Relaxed structures from a DFT study of O2 adsorbed on bare 4H-SiC(11-20)

They can include metastable forms and reference structures, such as a clean host or a free molecule. Learned potentials proposed many of the starting structures, and made any amorphous part.

A slab (C56O2Si56), relaxed in r2SCAN+rVV10 with the first 48 atoms held:
114
Lattice="10.6518 0 0 0 10.0683 0 0 0 26" pbc="T T F"
C 5.322 3.176 5
C 10.648 3.176 5
C 0.009 8.21 5
C 5.334 8.21 5
C 3.58 0.685 5.093
C 8.906 0.686 5.093
C 1.751 5.72 5.093
C 7.077 5.72 5.093
Si 0.177 4.915 5.233
Si 5.503 4.915 5.233
Si 5.154 9.95 5.233
Si 10.48 9.95 5.233
Si 3.742 2.418 5.278
Si 9.068 2.418 5.278
Si 1.589 7.452 5.278
Si 6.915 7.453 5.278
Si 2.654 0.008 6.533
Si 7.98 0.009 6.532
C 0.896 0.635 6.545
C 6.222 0.635 6.545
Si 0.884 2.519 6.497
Si 6.21 2.519 6.497
Si 2.677 5.043 6.533
Si 8.003 5.043 6.533
C 4.435 5.669 6.545
C 9.761 5.669 6.545
Si 4.447 7.553 6.497
Si 9.773 7.553 6.497
C 2.646 3.164 6.559
C 7.971 3.164 6.558
C 2.685 8.198 6.559
C 8.011 8.198 6.559
C 3.536 0.614 8.109
C 8.862 0.615 8.109
Si 3.553 2.506 8.117
Si 8.879 2.507 8.117
C 0.009 3.133 8.095
C 5.335 3.133 8.095
Si 0.018 5.021 8.114
Si 5.344 5.021 8.114
C 1.795 5.648 8.109
C 7.121 5.649 8.109
Si 1.778 7.54 8.117
Si 7.104 7.542 8.118
C 5.322 8.167 8.096
C 10.648 8.167 8.095
Si 5.313 10.055 8.114
Si 10.639 10.055 8.114
C 0.884 0.614 9.647
C 6.218 0.619 9.636
Si 0.879 2.511 9.646
Si 6.212 2.514 9.639
C 2.657 3.144 9.638
C 7.985 3.143 9.647
Si 2.661 5.031 9.644
Si 7.996 5.03 9.647
C 4.444 5.653 9.644
C 9.769 5.65 9.646
Si 4.446 7.545 9.64
C 2.669 8.175 9.645
Si 2.66 10.059 9.641
Si 7.994 10.063 9.645
Si 9.779 7.545 9.655
C 8.002 8.176 9.65
C 3.544 0.614 11.171
C 8.863 0.61 11.182
Si 3.549 2.504 11.159
Si 8.877 2.505 11.179
C 0.002 3.134 11.193
C 5.332 3.135 11.185
Si 0.01 5.026 11.184
Si 5.341 5.02 11.17
C 1.786 5.65 11.169
C 7.118 5.644 11.189
Si 1.772 7.542 11.186
Si 7.132 7.532 11.186
C 5.358 8.178 11.196
C 10.642 8.162 11.213
Si 10.641 10.048 11.185
Si 5.316 10.066 11.154
C 0.898 0.629 12.743
C 6.239 0.644 12.712
C 2.635 3.156 12.695
C 7.968 3.158 12.75
Si 2.647 5.031 12.746
C 4.42 5.671 12.73
Si 4.41 7.547 12.692
C 2.689 8.195 12.696
Si 2.647 10.061 12.739
Si 8.001 0.004 12.764
Si 0.875 2.508 12.787
Si 6.206 2.534 12.778
Si 7.993 5.041 12.771
C 9.741 5.668 12.762
C 8.011 8.194 12.77
Si 9.839 7.55 12.869
Si 5.144 0.026 14.015
Si 3.7 2.445 13.998
Si 9.073 2.383 14.024
Si 0.166 4.891 14.053
Si 5.452 4.909 14.058
Si 6.946 7.446 14.071
Si 10.524 9.911 14.088
C 8.926 0.647 14.199
C 3.545 0.712 14.199
C 1.719 5.657 14.151
C 7.023 5.72 14.206
Si 1.859 7.443 14.219
C 10.642 3.148 14.285
C 5.297 3.169 14.276
C 0.159 8.189 14.327
C 5.267 8.292 14.348
O 3.229 7.155 15.248
O 4.479 8.094 15.496
